gas-phase reaction SnMe4 → SnMe3 + Me; a collision-limit estimate on ωB97M-V//PBE0-D3(BJ) (remark: not checked against measurements); common logarithm of an upper bound on the high-pressure-limit rate constant in s⁻¹ at 200 °C -13.7; common logarithm of an upper bound on the high-pressure-limit rate constant in s⁻¹ at 300 °C -8.0; common logarithm of an upper bound on the high-pressure-limit rate constant in s⁻¹ at 400 °C -4.1
a free-standing (110) film of 5 cation layers cut from tetragonal (P42/nmc) ZrO2, indexed on a 3.6 × 3.6 × 5.2 Å cell, bare, held to its symmetry; HSE06 on r2SCAN+rVV10 geometries (remark: not checked against measurements; keeps its phase only while its symmetry is held); E_surf (mean of both faces) 1.87 J m⁻²; energy with respect to the bulk monoclinic (P21/c) phase 712.9 meV per cation; vacuum-level difference ΔE_vac between the two sides (absolute value) 0.00 eV
rhodium metal [Fm-3m, No. 225], atomic O_ads on the (111) face, stepped (557) surface, no reconstruction, close-packed A steps separated by 13.1 Å terraces, O adsorbed every 8.0 Å along the step in a threefold hcp site formed by 2 edge and 1 terrace Rh atoms; PBEsol; height h above the ideal (unrelaxed) step edge 1.14 angstrom; lateral offset from the unrelaxed step edge toward the lower terrace -0.66 angstrom; nearest O–Rh separation 1.95 angstrom
hydroxylated m-HfO2(-111) with terminal and bridging OH coverages of 2.3 and 2.3 nm⁻², surface Hf atom (bonded to 6 O, and to O of the adsorbate; 1.7 Å below the adsorbate-free surface's top heavy atom) beside the adsorbed product of the step O-HfCl3* + H2O → O-HfCl2(OH)* + HCl (earlier: HfCl4 binds at O-H and loses Cl as HCl), adsorbed at an areal density of 0.76/nm²; PBEsol ΔSCF on r2SCAN+rVV10 geometries (remark: its lab check passed, but had no case like this; its calibration, in a metal, may not carry over; the product may have lower forms; less sure for a transition metal in a compound); binding energy E_b of the hafnium 4f7/2 level with respect to the vacuum level of the surface without adsorbates (calibrated to one measured line) 21.05 eV
surface step CCN* ⟶ CN* + C* on the silicon-terminated (112) facet of tetragonal WSi2; harmonic transition-state theory on r2SCAN+rVV10//rev-vdW-DF2 (remark: the same calculation in rev-vdW-DF2 missed its lab check on barriers; the surface itself rearranges); log10 of the site-normalized backward rate constant in s⁻¹ at unit coverages, 300 °C 4.4
the gas-phase ion-pair formation e⁻ + SiHEt2 → SiEt2⁺ + H⁻ + e⁻; ωB97M-V//ωB97X-D3(BJ) (remark: not checked against measurements); reaction threshold energy from thermochemistry at 0 K 9.45 eV
gas-phase dissociative ionization e⁻ + LaH(vinyl)2 → La(vinyl)2⁺ + H + 2 e⁻; B2GP-PLYP-D3(BJ)//ωB97X-D3(BJ) (remark: not checked against measurements); reaction threshold energy from thermochemistry at 0 K 7.66 eV
W(110) bearing a layer of W adatoms, periodic surface cell of 1.14 square nanometres; rev-vdW-DF2 (remark: not checked against measurements; at best metastable in rev-vdW-DF2; a forced packing, past saturation); average formation energy per adsorbate with respect to solid W, 14.9 adsorbates/nm² 0.31 eV
a-Si3N4 [4.3 NH2 + 4.3 NH per nm²] in comparison with a-SiO2 [4.1 OH per nm²], initial uptake of HfCl4 after the inhibitor acetylacetone (enol) (100 Pa; a full layer wherever it stays), 10 Pa precursor partial pressure; transition-state theory on rev-vdW-DF2//r2SCAN+rVV10 (no better than guessing on published processes) (remark: this method missed its lab check on sticking probabilities; first steps on ideal surfaces, not a film's selectivity; one patch of a glass that a learned potential made; the slab has a lower form; this approach missed its lab check on selectivity; uptake on Si3N4 may be too high); log10 of the Si3N4/SiO2 uptake rate ratio at 150 °C 0.1; log10 of the Si3N4/SiO2 uptake rate ratio at 250 °C 0.4; log10 of the Si3N4/SiO2 uptake rate ratio at 350 °C 1.0
In-Ga-Zn oxide (amorphous, 2:1:2 metal atomic ratio), O atom (bonded to 2 Ga and 1 Zn; 2.90 Å from the defect) at an O vacancy holding two H (charge +2; as one H on metal and a hydroxyl; the missing O was bonded to 1 In, 1 Ga and 2 Zn; nearest metals Zn at 1.8 Å, Zn at 2.0 Å, Ga at 2.2 Å, In at 2.9 Å and Zn at 3.3 Å); LAK on r2SCAN geometries (remark: such values missed their lab check; a learned potential made the glass); ¹⁷O NMR quadrupolar coupling parameter C_Q 4.53 MHz
In-Ga-Zn oxide (amorphous, 3:1:2 metal atomic ratio), In atom (bonded to 5 O; 3.41 Å from the defect) at interstitial H (charge -1; as H on metal; nearest metals Ga at 1.7 Å, In at 1.9 Å, Zn at 2.2 Å, Ga at 3.0 Å and In at 3.4 Å); r²SCAN (remark: such values missed their lab check, which had only other elements; a learned potential made the glass; the structure isn't a minimum in HSE06; usually not the lowest form at this charge; the sign means little, as η is near 1); ¹¹⁵In quadrupolar coupling constant C_Q 187 MHz; electric field gradient asymmetry parameter 0.96
molybdenum disilicide [I4/mmm, No. 139], freestanding (001) thin film (t = 0.78 nm), 6 atomic planes, both sides ending in Si 1.29 Å above the adjacent Mo plane as cut, ordered F overlayer adsorbed on the upper side at 9.7 atoms nm⁻², current in the [110] direction at 300 K; RPBE on rescaled r2SCAN geometries (remark: not checked against measurements; for the clean film: very sensitive to the Fermi level); ballistic conductance relative to the clean film along the same crystal direction 1.59